Formula	Space group	Case	Method	Remark	Lowest plasmon energy for the electric field along the most conductive direction or averaged over directions [eV]
Al3Mn	I4/mmm, No. 139	-	r²SCAN, for the best-conducting or the mean polarisation	above a zero of ε1 at 0.75 eV that is too damped to count	17.28
Al4Co5Mn	P4/mmm, No. 123	-	r²SCAN, for the best-conducting or the mean polarisation	above a zero of ε1 at 1.77 eV that is too damped to count	18.44
Ba3O	P6_3/mcm, No. 193	-	r²SCAN, for the best-conducting or the mean polarisation	above a zero of ε1 at 1.26 eV that is too damped to count	3.33
Sc8InS4	I4/m	-	r²SCAN, for the best-conducting or the mean polarisation	above a zero of ε1 at 0.41 eV that is too damped to count	16.70
Pr3SbTe2	C2/m, No. 12	-	r²SCAN+rVV10, for the best-conducting or the mean polarisation	-	1.56
CuYSb2	P4/nmm, No. 129	-	r²SCAN+rVV10, for the best-conducting or the mean polarisation	above a zero of ε1 at 2.12 eV that is too damped to count	15.25
Bi8Cu3La4	P-4m2, No. 115	-	r²SCAN, for the best-conducting or the mean polarisation	above a zero of ε1 at 1.76 eV that is too damped to count	12.78
Ta2TiC3	Immm, No. 71	-	r²SCAN, for the best-conducting or the mean polarisation	above a zero of ε1 at 2.08 eV that is too damped to count	10.74
SrIrIn4	Pmma	-	r²SCAN, for the best-conducting or the mean polarisation	above a zero of ε1 at 0.78 eV that is too damped to count	12.27
Th2GeBr2	R-3m, No. 166	-	r²SCAN, for the best-conducting or the mean polarisation	above a zero of ε1 at 1.54 eV that is too damped to count	11.12
Zr5GeSb3	P6_3/mcm, No. 193	-	r²SCAN, for the best-conducting or the mean polarisation	above a zero of ε1 at 0.46 eV that is too damped to count	17.64
SnHo3Te2	Immm, No. 71	-	r²SCAN, for the best-conducting or the mean polarisation	above a zero of ε1 at 1.06 eV that is too damped to count	15.82
Sn3Au8Sr3	Pnnm, No. 58	-	r²SCAN, for the best-conducting or the mean polarisation	above a zero of ε1 at 1.18 eV that is too damped to count	11.29
ScTe	P6_3/mmc, No. 194	wavelength: 555, thickness: 200	PBEsol, for the best-conducting or the mean polarisation	above a zero of ε1 at 1.97 eV that is too damped to count	16.20
Sc3Te4	R3m	-	r²SCAN, for the best-conducting or the mean polarisation	above a zero of ε1 at 0.70 eV that is too damped to count	16.49
Ti2CaO4	Cmcm, No. 63	-	r²SCAN, for the best-conducting or the mean polarisation	-	2.23
Tl5Dy4	P6_3/mcm, No. 193	-	r²SCAN, for the best-conducting or the mean polarisation	above a zero of ε1 at 4.21 eV that is too damped to count	11.26
Ga4Tb3Pr2	P2_1/c, No. 14	-	r²SCAN+rVV10, for the best-conducting or the mean polarisation	above a zero of ε1 at 0.18 eV that is too damped to count	13.21
CdCu4Er	F-43m, No. 216	-	r²SCAN, for the best-conducting or the mean polarisation	above a zero of ε1 at 1.04 eV that is too damped to count	10.00
InVNbC	P6_3mc, No. 186	wavelength: 633, thickness: 10	PBEsol, for the best-conducting or the mean polarisation	above a zero of ε1 at 0.83 eV that is too damped to count	16.83
Sn4Au3Ba	P4/mmm, No. 123	-	r²SCAN, for the best-conducting or the mean polarisation	-	11.70
MnCoP	Pnma	-	r²SCAN, for the best-conducting or the mean polarisation	above a zero of ε1 at 0.29 eV that is too damped to count	22.19
Zr2InTe4	P2/m, No. 10	-	r²SCAN, for the best-conducting or the mean polarisation	-	0.71
Ir2DySi2	P4/nmm, No. 129	wavelength: 633, thickness: 10	r²SCAN, for the best-conducting or the mean polarisation	above a zero of ε1 at 1.51 eV that is too damped to count	20.41